DFT results

Compound & Symmetry & Case & Theory & Result \\
\hline
SrCaPt (001) surface & Pnma & Sr termination above Pt & r²SCAN & outer atoms move out from slab middle (Sr) 0.24 Å \\
Pt3Al & I4/mcm & (001) surface, ending in half a plane of Pt over PtAl & r²SCAN & outer atoms move out from slab middle (Pt) -0.33 Å \\
Magnéli phase V$_{8}$O$_{15}$ (1$\bar{1}$0) surface & - & a half layer of O termination above a half layer of V, 2 O, V, a half layer of O and O & r²SCAN & outer atoms move out from slab middle (O) -0.02 Å \\
SrV(BO$_{3}$)$_{2}$ (100) surface & P$\bar{1}$ & a half layer of O termination above B, O, a half layer of O and SrV & r2SCAN+U & outer atoms move out from slab middle (O) -1.88 Å \\
lithium hexafluoroniobate (LiNbF$_{6}$) & R$\bar{3}$ & (2$\bar{1}$$\bar{1}$6) slab, a half layer of F termination above F, 2 F, LiNb, a half layer of F and F & r²SCAN & outer atoms move out from slab middle (F) 0.09 Å \\
Zn$_{2}$GaO$_{2}$N (100) surface & Cmc2$_{1}$ & ZnO termination above GaN & r²SCAN & outer atoms move out from slab middle (O) -0.03 Å; outer atoms move out from slab middle (Zn) -0.24 Å \\
Sc$_{3}$AsTe (100) surface & P2$_{1}$/m & Sc termination above Te & r²SCAN & outer atoms move out from slab middle (Sc) -0.44 Å \\
DyAgSe$_{2}$ (011) surface & P2$_{1}$2$_{1}$2$_{1}$ & Ag termination above Se & r²SCAN & outer atoms move out from slab middle (Ag) -1.09 Å \\
BaLa$_{2}$Ta$_{2}$N$_{6}$ (001) surface & I4/mmm & a half layer of Ba termination above 2 N & r²SCAN & outer atoms move out from slab middle (Ba) -0.38 Å \\
Sr$_{2}$PO$_{3}$N (001) surface & Pnma & Sr termination above 2 O & r²SCAN & outer atoms move out from slab middle (Sr) -0.18 Å \\
TiTe$_{4}$ (110) surface & P4/mcc & Te termination above Te and Ti & r2SCAN+rVV10 & outer atoms move out from slab middle (Te) -0.09 Å \\
RbMnP$_{2}$O$_{7}$ (001) surface & P2$_{1}$/c & a half layer of O termination above O, Rb, P, PO, O, Mn$_{2}$O$_{6}$, O, PO, P, Rb, O and 2 O & r2SCAN+U & outer atoms move out from slab middle (O) -0.04 Å \\